bixbyite In2O3, substitutional beryllium impurity at the indium site (Be_In), charge +1, spin 1, on the In site with 6 O at a mean 2.19 Å, about C1 symmetry, nucleus: In with 6 O at 2.11 to 2.20 Å, 2.17 Å from the atom with the most spin; PBEsol on HSE06 geometries (remark: a lower, rearranged state exists); NQCC of ¹¹⁵In -128 MHz; spin-up minus spin-down electron count in the atom's Voronoi cell -0.007 electrons
sapphire (Al2O3), carbon-zirconium pair (C_Al–Zr_Al), in its lowest form at each charge; HSE06 (remark: not checked against measurements); relaxation volume in charge state +2 with the Fermi level at the valence band maximum 13.7 Å^3; ΔV_rel (q = +2, EF = EC) 30.1 Å^3; dE_f/dε_∥ ((001) biaxial strain, tension positive, charge state +2, EF = E_VBM) -109 meV/%; dE^f/dε under [100] uniaxial tension, charge state +2, EF = EV -38 meV/%
CF2 adsorbed on GaN(10-10), with one OH on each top Ga and one H on each top N, coverage 1.01 per nm², intact; r2SCAN+rVV10 (remark: not checked against measurements; at best metastable, as a reacted form is lower in r2SCAN+rVV10; a bond of the surface opens); Ead (negative values indicate attraction to the surface) -1.17 eV
SiH2I2 adsorbed on Si-terminated PtSi(011) (axes b < a < c) precovered with 6.3 I per nm², 1.58 nm² cell; rev-vdW-DF2 (remark: this method missed its lab check on clean surfaces; the surface itself rearranges; it binds differently on the clean surface); adsorption energy difference from the bare surface (positive if weaker) 0.15 eV
the reaction Co(iPr-amd)2* → Co(CH3CH(CH3)NC(CH3)NC(CH3)CH3)(iPr-amd)* + H* on Co/Si-terminated CoSi(100) precovered with 5.1 Cl per nm², 1.56 nm² cell, iPr-amd: N,N'-diisopropylacetamidinate; harmonic transition-state theory on RPBE//rev-vdW-DF2 (remark: any barrier to entering the layer is left out; may be too fast, as any rise to the separated fragments isn't counted; may be bound too weakly, as this method favours another spin); log10(reaction probability per collision from the gas) at 300 °C, site blocking by the layer ignored -28.2
amorphous 10:1:1 indium-gallium-zinc oxide, O atom (bonded to 4 In at 2.15 to 2.24 Å), defect-free, quenched sample 5; LAK on r2SCAN geometries (remark: such values missed their lab check; a learned potential made the glass); electric quadrupole coupling constant C_Q of the O-17 nucleus -1.09 MHz
H interstitial in 4:1:1 (In:Sn:Zn) amorphous In-Sn-Zn oxide, 150-atom sample no. 4, Fermi level at the conduction band minimum, against ½H2; HSE06 (remark: a learned potential made the glass; not checked against measurements; the trap may ionise in a larger cell; includes a lasting rearrangement of the glass); lowest formation energy over all sites for a hydroxyl next to two trapped electrons at charge -1 0.52 eV
the seventh transition state in the aqueous cleavage of the Si-N bond of Si(NH2)2(OH)-NHSiH3 (a cluster model of silicon nitride) by HF, 2 further explicit waters, etchant at 1 mol/L, associative path; at this point: Si-N breaks; B3LYP-D4/C-PCM; interatomic distance r(Si-N) for the bond to the departing group 2.530 Å; imag. freq. (abs. value) 86 cm-1